First-principles data

We ran HSEsol on TiRu2CN2 [Cm] (same cell size and shape as TiMo2CN2) and found that its density of states within about 0.2 eV of the Fermi level is 0.336 states/eV per atom. When TaZrWSi6 [Fmm2] is calculated with WC, the density of states within about 0.2 eV of the Fermi level is 0.229 states/eV per atom. When Ru2W3C2N3 [P-6m2] is calculated with hybrid DFT (HSE06), the density of states within about 0.2 eV of the Fermi level is 0.237 states/eV per atom, the spin polarisation near the Fermi level is -24.04 % and the largest spin moment on one atom is 1.233 μB. When GeSnS3Te [P3m1] is calculated with DFT-LDA, the density of states within about 0.2 eV of the Fermi level is 0.360 states/eV per atom. When Ca3Mg3Zn2 intermetallic [P-62m] is calculated with WC, the density of states within about 0.2 eV of the Fermi level is 0.721 states/eV per atom. When Ru2Pt intermetallic [C2/c] is calculated with DFT (PBEsol), the density of states within about 0.2 eV of the Fermi level is 1.033 states/eV per atom. We ran DFT (PBEsol) on the strontium copper antimonide SrCu4Sb2 [R-3m] and found that its density of states within about 0.2 eV of the Fermi level is 0.302 states/eV per atom. We ran r2SCAN-L on Co2Sn2Si [P-3m1] and found that its density of states within about 0.2 eV of the Fermi level is 0.682 states/eV per atom. We ran DFT-LDA on TiV intermetallic [Cmmm] (same cell size and shape as TiNb) and found that its density of states within about 0.2 eV of the Fermi level is 2.549 states/eV per atom, its mean Fermi velocity is 2.762 10⁵ m/s and its largest spin moment on one atom is 0.000 μB. We ran r2SCAN+D3(BJ) on HfZr2S2Se2Te2 [Cm] ((001)-plane biaxial strain: -1.2%) and found that its density of states within about 0.2 eV of the Fermi level is 0.126 states/eV per atom, its energy relative to the unstrained cell is 1.820 meV/atom and its mean in-plane stress, positive in tension is -0.871 GPa. When SrPdCu2 intermetallic [R-3m] (same cell size and shape as SrAgCu2) is calculated with WC (remark: doubtful), the density of states within about 0.2 eV of the Fermi level is 0.394 states/eV per atom. When MgRh5 intermetallic [R32] ((0001)-plane biaxial strain: +1.2%) is calculated with DFT (r2SCAN), the density of states within about 0.2 eV of the Fermi level is 1.397 states/eV per atom, the energy relative to the unstrained cell is 4.858 meV/atom and the mean in-plane stress, positive in tension is 4.382 GPa. When CoMn3Ni4 [P4/mmm] (+1.6% uniaxial strain along [110]) is calculated with DFT-LDA (remark: not the ground state), the density of states within about 0.2 eV of the Fermi level is 1.532 states/eV per atom, the spin polarisation near the Fermi level is 0.77 % and the largest spin moment on one atom is 1.643 μB. We ran DFT-LDA on MoRh2Cu [Pmmm] and found that its density of states within about 0.2 eV of the Fermi level is 0.635 states/eV per atom and its mean Fermi velocity is 5.122 10⁵ m/s. When TiMoAu intermetallic [P4/nmm] (same cell size and shape as TiNbAu) is calculated with DFT (r2SCAN), the density of states within about 0.2 eV of the Fermi level is 0.548 states/eV per atom, the Drude plasma energy (mean over directions) is 3.819 eV, the Drude plasma energy (in the basal plane) is 4.053 eV, the Drude plasma energy (along c) is 3.304 eV, the resistivity times mean free path, ρλ (mean over directions) is 14.88 10⁻¹⁶ Ω m² and the resistivity times mean free path, ρλ (in the basal plane) is 13.54 10⁻¹⁶ Ω m². When Zr2TiSn [P4/mmm] is calculated with DFT (r2SCAN), the density of states within about 0.2 eV of the Fermi level is 1.069 states/eV per atom, the mean Fermi velocity is 2.702 10⁵ m/s, the Drude plasma energy (mean over directions) is 3.528 eV, the Drude plasma energy (in the basal plane) is 3.486 eV, the Drude plasma energy (along c) is 3.609 eV and the resistivity times mean free path, ρλ (mean over directions) is 13.70 10⁻¹⁶ Ω m².